Calculated properties

Within r2SCAN+rVV10, the reaction Ru(tmm)(CO)3 → Ru(tmm)(CO)2* + CO* (Ru(tmm)(CO)3 = tricarbonyl(trimethylenemethane)ruthenium) at a full inhibitor layer of diethyl sulfide (bound by Et2S → C4H9S* + ½ H2; 2.7 per nm²) on bare Cu(111) (1.48 nm² cell) (remark: not checked against measurements; the inhibitors move aside, over an unknown barrier; the top may be a constrained point on the way into the layer) is found to have a shift of the transition-state energy by the inhibitor (inhibited less uninhibited surface, each at its best site) of 1.10 eV.
The reaction Si(nPr)Cl3 → Si(nPr)Cl2* + Cl* (Si(nPr)Cl3 = trichloro(propyl)silane) on amorphous HfO2 surface bearing 6.7 OH groups per nm² (in-plane cell area 1.19 nm²) was studied in ωB97M-V//r2SCAN+rVV10 (remark: r2SCAN+rVV10 missed its lab check on barriers; a lower path may exist; one patch of a glass that a learned potential made; other bonds change too), where its transition-state energy (relative to the separated reactants) equals -0.47 eV.
The reaction Co(CO)2* + H2 → Co(CO)(H2)* + CO on amorphous SiO2 (4.1 OH per nm²) after chemisorption of cyclopentadienylcobalt dicarbonyl as O-Co(CO)2* at O-H* sites with release of CpH (1.45 nm² slab cell, gas phase at 10 Pa) was studied in transition-state theory on HSE06-D3(BJ)//r2SCAN+rVV10 (remark: not checked against measurements; a lower path may exist; no saddle was found; one patch of a glass that a learned potential made; the precursor's own reaction is doubtful; the slab has a lower form), where its log10 of the net rate per site in s⁻¹, ignoring competing reactions (150 °C) equals -8.1, its log10 of the net rate per site in s⁻¹, ignoring competing reactions (250 °C) equals -5.6, its log10 of the net rate per site in s⁻¹, ignoring competing reactions (350 °C) equals -3.9 and its log10 of the net rate per site in s⁻¹, ignoring competing reactions (450 °C) equals -2.7.
Within transition-state theory on r2SCAN+rVV10, the reaction MoCl5 → MoCl5* (between the inhibitors) at a full inhibitor layer of butanethiol (bound by BuSH → C4H9S* + ½ H2; 6.1 per nm²), less one molecule per cell, on clean tungsten (110) surface (1.48 nm² slab cell, gas phase at 10 Pa) (remark: not checked against measurements; from a constrained structure, not a true saddle; the inhibitors move aside, over an unknown barrier; the reference layer relaxed to a lower form; the top may be a constrained point on the way into the layer; with estimated vibrations) is found to have a log10 of the reverse rate constant in s⁻¹ (400 °C) of -7.0 and a log10 of the reaction probability per collision (400 °C) of 0.0.
An inhibitor layer of octylphosphonic acid (bound by OctPO3H2 → PC8H18O3* + ½ H2) on clean ruthenium (0001) surface (in-plane cell area 1.57 nm²) was studied in optB88-vdW//r2SCAN+rVV10 (remark: r2SCAN+rVV10 missed its lab check on layers' densities and losses), where its saturation coverage (until sites run out or further molecules gain over 2.0 eV less than the first) equals 5.7 molecules per nm².
Bis(2,4-dimethylpentadienyl)ruthenium adsorbed on amorphous Al2O3 with 7.2 OH per nm² (2.22 nm² cell) was studied in transition-state theory on r2SCAN+rVV10 (remark: not checked against measurements; one patch of a glass that a learned potential made; the slab has a lower form), where its Arrhenius activation energy of molecular desorption (250 °C) equals 1.04 eV, its log10 of the prefactor of molecular desorption in s⁻¹ (250 °C) equals 17.8, its log10 of the rate constant of molecular desorption in s⁻¹ (150 °C) equals 5.4, its log10 of the rate constant of molecular desorption in s⁻¹ (250 °C) equals 7.8, its log10 of the rate constant of molecular desorption in s⁻¹ (350 °C) equals 9.4 and its log10 of the rate constant of molecular desorption in s⁻¹ (450 °C) equals 10.5.
The reaction RuCpEt(CO)2 → Ru(C5H5)(CO)2* + Et* (RuCpEt(CO)2 = dicarbonyl(cyclopentadienyl)(ethyl)ruthenium) at a full inhibitor layer of aniline (bound by aniline → C6H6N* + ½ H2; 4.5 per nm²), less one molecule per cell, on clean TiN(100) (in-plane cell area 1.78 nm²) was studied in r2SCAN+rVV10, where its Bader charge of the reacting Ti atom at the transition state equals 1.89 e, its Bader charge of the reacting Ru atom at the transition state equals 0.80 e and its Bader charge of the reacting C atom at the transition state equals -0.31 e.
Within transition-state theory on r2SCAN+rVV10, the reaction Si(NCO)4 → SiC4N4O4* (in which the surface's Si-N bond parts) on amorphous Si3N4 film surface with NH2 and NH site densities of 4.3 and 4.3 nm⁻², respectively (1.16 nm² slab cell, gas phase at 10 Pa) (remark: this method missed its lab check on sticking probabilities; its edge-sharing tetrahedra may be unusually reactive; one patch of a glass that a learned potential made; the adsorbed and transition states count from slightly different forms of the surface; the product can fall back, so it assumes a further step that takes 1 s; the reference surface relaxed to a lower form; the slab has a lower form; the surface rearranged as it relaxed; with estimated vibrations) is found to have a log10 of the net rate per site in s⁻¹, ignoring competing reactions (150 °C) of -3.5, a log10 of the net rate per site in s⁻¹, ignoring competing reactions (250 °C) of -3.7, a log10 of the net rate per site in s⁻¹, ignoring competing reactions (350 °C) of -3.8 and a log10 of the net rate per site in s⁻¹, ignoring competing reactions (450 °C) of -4.3.